DFT results

formula; symmetry; case; functional; remark; result
tetragonal NbMo2SiN2; P4mm; -; PET-OMat-S (machine-learned potential); -; volume 12.4 Å3/atom
monoclinic Cd3Zn2Te5; Cm; -; r²SCAN; -; "shortest Zn–neighbor distance in the first coordination shell 2.645 Å; distance from Zn to its farthest first-shell neighbor 2.687 Å"
wurtzite indium monophosphide; -; -0.8% biaxial strain parallel to (10-10); GFN1-xTB (tight binding); -; "strain energy 1.248 meV per atom; ⟨σ∥⟩ (tension positive) -0.931 GPa"
arsenopyrite-type iridium dinitride; -; -; SCAN+rVV10; -; calculated bandgap energy 0.46 eV
Na4CuCl5; R3m; -; r²SCAN; -; volume 26.6 Å3/atom
trigonal Cd2HgSSe2; P-3m1; -; r²SCAN+rVV10; -; average DOS within approximately ±0.2 eV of the Fermi level 0.307 states/eV per atom
Pb6Se5Te; C2/m; at 2 GPa; HSE; -; calculated smallest valence-to-conduction band gap at the same k-point 0.701 eV
orthorhombic vanadium(IV) oxide; Cmcm; -; mBEEF; doubtful: the result may owe much to the strain of another method's geometry; spin polarization around the Fermi energy 99.99 %
orthorhombic CaMnO2; Pmmn; external pressure of 2 GPa; PBEsol+DMFT; -; calculated bandgap energy 4.32 eV
rhombohedral SbGaF6; R-3; -; SevenNet-l3i5 (machine-learned potential); -; "second-order elastic constant C44 35.07 GPa; Poisson's ratio (Voigt–Reuss–Hill average) 0.069; polycrystalline longitudinal sound velocity 3.348 km/s; transverse sound velocity vt of the polycrystalline aggregate 2.277 km/s; Debye temperature ΘD from the average sound velocity 295.5 K"
Nb3Ru3Ga2; R3m; -; r²SCAN; -; calculated bandgap energy 0.00 eV
BaMn2Sn2; I4/mmm; -; r²SCAN; -; volume 26.6 Å3/atom
triclinic CuAs2O6; P-1; uniaxial [010] strain of -1.6%; vdW-DF; -; maximum local spin moment 0.559 Bohr magnetons
tetragonal Mg2SnGeP4; I-4; -; AM05; -; hole effective mass mh* harmonically averaged over directions 0.287 m_e
trigonal CdHgSe2; P3m1; -; r²SCAN; -; "crystallographic density Dx 6.667 g/cc; average nearest-neighbor distance 2.667 Å; unit-cell parameter a 4.362 Å; c-axis lattice parameter 28.47 Å; avg. NN distance at the Hg site (4 neighbors) 2.679 Å"
rhombohedral AlB4Sb3As2; R3m; -; HSE; -; calculated bandgap energy 0.00 eV